First-principles data

When MnP-type IrSi [Pnma, no. 62] is calculated with PBEsol, the N(E) within ~0.2 eV of EF is 0.412 states/eV per atom. We ran PET-OMat-S (machine-learned potential) on AuAg [P-6m2, no. 187] and found that its atomic volume is 17.9 Å^3/atom. When Cu2InGaO4 [P-3m1, no. 164] (-1.2% biaxial strain in the (0001) plane) is calculated with PBE+U, the calculated Eg^dir is 1.435 eV. When beta1-Ni3Si is calculated with PW91, the Fermi velocity averaged over the Fermi surface is 1.624 10⁵ m/s, the Hill-averaged shear modulus GH is 113.9 GPa, the Young's modulus (Voigt–Reuss–Hill average) is 294.1 GPa, the elastic stiffness constant C11 is 340.0 GPa, the elastic stiffness constant C12 is 181.5 GPa and the elastic stiffness constant C44 is 145.3 GPa. Measurements on it find a Young's modulus of 139.3 GPa. When Pb7SnS4Se4 [Cmmm] (-1% biaxial strain in the (100) plane) is calculated with PBE, the atomic volume is 28.0 Å^3/atom. When InTiAs2 [P3m1, no. 156] is calculated with MS2 (remark: doubtful: it includes the strain energy of another functional's geometry), the ΔEf is -0.20 eV per atom. When BN [P-6m2, no. 187] (+4.5% biaxial strain in the (0001) plane) is calculated with LDA (remark: doubtful), the harmonic mean of the directional hole effective masses is 0.943 m_0. When MgMnO2 [P3m1, no. 156] is calculated with r²SCAN (remark: not the ground state), the magnetic moment per atom is 1.25 μB/atom. When B2 LaMg [Pm-3m, no. 221] is calculated with PET-MAD-S 1.6 (machine-learned potential), the Hill-averaged shear modulus GH is 16.34 GPa, the Young's modulus (Voigt–Reuss–Hill average) is 42.13 GPa, the elastic stiffness constant C11 is 41.01 GPa, the elastic stiffness constant C12 is 29.49 GPa, the elastic stiffness constant C44 is 31.74 GPa and the ν (Hill average) is 0.289. When SiSn [Fm-3m, no. 225] is calculated with SevenNet-0 (machine-learned potential), the energy per atom referenced to the Pmma structure is -72.81 meV atom⁻¹. We ran LAK on a two-dimensional crystal of PbPS3 (+2% biaxial strain in its plane) and found that its E_vac − E_CBM is 4.11 eV. We ran MACE-MPA-0 (machine-learned potential) on Ba2HfTiSe6 [P-3m1] (+2% uniaxial strain along [0001]) and found that its atomic volume is 28.7 Å^3/atom. When MgZnSe2 [Cm, no. 8] is calculated with SevenNet-0 (machine-learned potential), the Hill-averaged shear modulus GH is 19.50 GPa and the Young's modulus (Voigt–Reuss–Hill average) is 51.84 GPa. We ran r²SCAN on YH3 [Fm-3m, no. 225] (+1.2% biaxial strain in the (001) plane) and found that its N(E) within ~0.2 eV of EF is 0.053 states/eV per atom, its strain energy is 0.083 meV atom⁻¹ and its half-trace of the in-plane stress tensor (compression negative) is 0.383 GPa. We ran PBE on LaFe9Ge4 [I4/mcm, no. 140] and found that its max. atomic spin moment ms is 2.130 μ_B. We ran LDA on TeSbBr [P-6m2] and found that its N(E) within ~0.2 eV of EF is 0.672 states/eV per atom.